Calculations on the recoil ejection of HfF2 from the surface of reconstructed bare m-HfO2 (001), with O swapped for 2 F at 2.8 nm⁻² (collective kick of the HfF2 unit (shared ligands in) along the surface normal, outward, 4 Hf–O and 2 F–Hf bonds to the surface, Hf at −1.21 Å relative to the highest atom, 1.06 nm² cell, 0 K) with r²SCAN (remark: on a coarse k-mesh that may miss the band edges) yield a calculated energy gap of the slab prior to the recoil event of 4.29 eV.